{"compound": "wurtzite beryllia", "space_group": "P6_3mc, hexagonal", "system": "v_O-H_i, charge -3, C1 symmetry, local vibrational mode: the highest of 3, mainly a stretch of Be-H", "method": "r2SCAN meta-GGA", "remark": "rough, as the stretch pulls hard on its neighbours", "H→D isotope shift of the defect's harmonic vibrational frequency [cm^-1]": -557.2, "harmonic isotopic frequency ratio ω_H/ωD (D substituted for the H atom of the defect)": 1.362}
{"compound": "the gas-phase dissociative electron attachment e⁻ + PtBr2(CO)2 → PtBr2(CO)⁻ + CO", "method": "CCSD(T)//ωB97X-D3(BJ)", "remark": "not checked against measurements", "thermochemical threshold Eth(0 K) [eV]": -1.53}
{"compound": "amorphous In-Ga-Zn oxide (In:Ga:Zn = 1:3:6)", "system": "O atom (bonded to 1 In, 1 Ga and 2 Zn; 2.39 Å from the defect) at an O vacancy with one H 2.4 Å away (charge -1; as H on metal; the missing O was bonded to 2 In, 1 Ga and 1 Zn; the metals nearest to the vacant site are In at 1.7 Å, Ga at 1.9 Å, Zn at 2.3 Å, In at 2.6 Å and Zn at 3.4 Å)", "method": "LAK on r2SCAN geometries", "remark": "such values missed their lab check; a learned potential made the glass; it may ionize in a larger cell; metals trap two of the electrons, and in HSE06 such forms are almost never as stable as charge +1; the sign means little, as η is near 1", "¹⁷O quadrupolar coupling constant C_Q [MHz]": 1.14}
{"compound": "m-Hf0.5Zr0.5O2 (010) slab in vacuum (P21/c, 6 cation layers)", "system": "alternating Hf and Zr planes, 1 × (2 N substituted for 3 O) per 27 Å² cell on each surface", "method": "one-shot HSE06 on r2SCAN+rVV10 orbitals and geometries", "remark": "not checked against measurements", "ionisation energy minus that of the adsorbate-free film (taken from the bulk valence band edge, mean of both sides) [eV]": -1.97}
{"compound": "clean (10-10)-oriented AlN surface", "system": "Al atom (in C4H10Al; bonded to 2 C, and to 2 N of the surface) of reacted AlEt3 (split into C4H10Al (on Al and N) and C2H5 (on Al)), coverage = 1.08/nm2", "method": "PBEsol ΔSCF on r2SCAN+rVV10 geometries", "remark": "its lab check passed, but had no case like this; other products may be lower", "EB(Al 2p3/2) − EB(substrate Al 2p3/2) [eV]": 0.88}
{"compound": "B in place of one Ni atom 4.3 Å below the Al-terminated NiAl(100) surface", "method": "RPBE on rescaled rev-vdW-DF2 geometries", "remark": "the same calculation in rev-vdW-DF2 missed its lab check on pure metals; the clean slab may be magnetic", "substitutional formation energy E_f (μ_B from gaseous BH3 minus 3/2 H2, μ_Ni from ferromagnetic solid Ni) [eV]": 2.01}
{"compound": "amorphous In-Ga-O with In:Ga = 1:1", "system": "O atom (bonded to 1 In and 2 Ga; to 1 In and 3 Ga without the defect; 2.60 Å from the defect) at an O vacancy (charge +2; the missing O was bonded to 2 In and 2 Ga; nearest metals Ga at 2.0 Å, Ga at 2.1 Å, In at 2.4 Å, In at 2.5 Å and Ga at 3.2 Å)", "method": "r2SCAN meta-GGA", "remark": "such values missed their lab check; a learned potential made the glass", "¹⁷O quadrupolar coupling constant C_Q [MHz]": 4.90, "quadrupolar asymmetry": 0.46}
{"compound": "indium(III) phosphide", "system": "point defect In_P, charge +3, spin 1/2, about Cs symmetry, nucleus: In with 3 In at 2.87 to 3.06 Å and 2 P at 3.00 to 3.30 Å, part of the defect and with the most spin", "method": "r2SCAN on HSE06 geometries", "remark": "this charge is never the stable one", "net unpaired spin inside the atomic Voronoi polyhedron [electrons]": 0.257}
{"compound": "hexagonal close-packed titanium", "system": "Pd_Ti-v_Ti, in the lowest-energy configuration along its migration path", "method": "RPBE", "remark": "a rival form or path lies close; the same calculation in PBEsol missed its lab check", "relaxation volume ΔV_rel [Å3]": -10.6}
{"compound": "the reaction CH3CCHC(CH3)O* → CH3CCHCCH3* + O* on Al/Cu-terminated θ-CuAl2(101)", "method": "harmonic transition-state theory on r2SCAN+rVV10//rev-vdW-DF2", "remark": "the same calculation in rev-vdW-DF2 missed its lab check on barriers; the surface itself rearranges", "log10 k_fwd (s⁻¹) at 200 °C": 5.9, "log10 k_fwd (s⁻¹) at 300 °C": 7.3, "log10 k_fwd (s⁻¹) at 400 °C": 8.3, "log10 of the site-normalized backward rate constant in s⁻¹ at unit coverages, 300 °C": -1.5}
{"compound": "anatase titania", "space_group": "I4_1/amd, tetragonal", "system": "point defect Ar_i, in the lowest-energy configuration along its migration path", "method": "DFT (PBEsol)", "remark": "a rival form or path lies close; not checked against measurements", "minimum principal component of the elastic dipole tensor for q = 0 (positive = expansive) [eV]": 10.3, "middle principal value of the elastic dipole tensor Pij at q = 0 (positive = expands the crystal) [eV]": 10.7, "maximum eigenvalue of the elastic dipole tensor Pij for q = 0 (positive = expansive) [eV]": 13.5}
{"compound": "monoclinic zirconium oxide", "space_group": "P2_1/c, monoclinic", "system": "point defect Ag_Zr, overall spin moment 1 μB when the defect charge is +2, 0 μB when it is +1, metastable arrangement when it is +1", "method": "HSE06 hybrid DFT", "remark": "the same atoms are lower as another defect; such energies were too low in their lab check", "vertical transition energy for radiative electron capture, initial charge state +2 [eV]": 3.79}
{"compound": "the transition state of the gas-phase protolysis Ta(CH3)Cl2I2 + HI → TaCl2I3 + CH4", "system": "singlet path", "method": "ωB97X-D3(BJ)", "forming H–C bond length [angstrom]": 1.75, "Mayer's bond order for the nascent hydrogen-carbon bond": 0.12}
{"compound": "reaction TiF4* → TiF3* + F* on Al-terminated γ-TiAl(110) precovered with 17.5 Al per nm²", "system": "supercell area of 1.37 nm²", "method": "harmonic transition-state theory on r2SCAN+rVV10//rev-vdW-DF2", "remark": "the same calculation in rev-vdW-DF2 missed its lab check on clean surfaces' barriers; the saddle has no imaginary mode on a rigid slab; the slab's lower magnetic state isn't used; may be too fast, as any rise to the separated fragments isn't counted", "log10 k_fwd (s⁻¹) at 200 °C": 3.9, "log10 k_fwd (s⁻¹) at 300 °C": 5.6, "log10 k_fwd (s⁻¹) at 400 °C": 6.8, "log10 of the probability of reaction per surface impingement from the gas at 300 °C": 0.0}
{"compound": "clean alpha-Al2O3 (0001)", "system": "band of the Hf-O stretch of O bonded to Al and Hf (mixed with the antisymmetric Al-O stretch of O bonded to three Al and Hf; Al-O stretch of O bonded to three Al and Hf; one mode per cell) at the reacting site after the step HfCl3* → HfCl2* + Cl* (earlier: HfCl4 dissociates at its bond to Cl), 1.4 nm² surface cell", "method": "DFT (PBEsol)", "remark": "not checked against measurements; other bonds also changed, which the equation doesn't show; the product may have lower forms; less sure, as it couples to atoms that were held", "infrared intensity I⊥ (per cell, field perpendicular to the surface plane) [km/mol]": 82}
{"compound": "sinoite (disilicon dinitride oxide)", "system": "point defect Ti_Si, total magnetic moment 0 μB for q = 0 and 1 μB for q = -1", "method": "DD-r2SCAN", "remark": "such values missed their lab check", "E(q = 0, Req of q = -1) − E(q = 0, Req of q = 0) [eV]": 1.05, "Huang-Rhys parameter for charge state 0, from the relaxed geometry of charge state -1": 18, "effective harmonic phonon energy of the q = 0 potential energy curve in the 0/-1 configuration coordinate diagram [meV]": 50, "E(q = -1, Req of q = 0) − E(q = -1, Req of q = -1) [eV]": 1.03, "Huang-Rhys parameter for charge state -1, from the relaxed geometry of charge state 0": 19, "effective harmonic phonon energy of the q = -1 potential energy curve in the 0/-1 configuration coordinate diagram [meV]": 47}